With HSE06 hybrid DFT, we obtain for Gd2Pd6In (P-3m1) a calculated band-gap energy of 0.00 eV.